Task: estimate the PBEsol+SOC result for In3TiAl2Sb6 (Pmm2).
Answer: net magnetic moment 0.1 μB per atom